DFT results

[r2SCAN+rVV10] ordered Zr0.25Ti0.75O2(1 1 0) surface (#122): surface energy per unit area = 0.97 J m-2
[DFT (r2SCAN)] NaAu3Hf2O6(1 0 0) surface (#12): surface energy per unit area = 0.79 J m-2